Simulation summary

formula, theory, remark, reaction energy with each species adsorbed separately [eV]
the reaction CCCHCHCC* → CHCHCC* + C2* on Mo(111), RPBE//rev-vdW-DF2, not checked against measurements, -0.04